{"compound": "Cs2NiP", "space_group": "P-6m2", "method": "r2SCAN+rVV10", "current spin polarization P (majority minus minority) [%]": 0.0, "Fermi velocity (RMS average) [10⁵ m/s]": 5.22, "ω_p,min over all directions [eV]": 0.60, "ρ_0λ [10⁻¹⁶ Ω m²]": 30.3, "(ρλ)_min (best transport axis) [10⁻¹⁶ Ω m²]": 10.4, "resistivity × electron MFP, worst axis [10⁻¹⁶ Ω m²]": 712.3}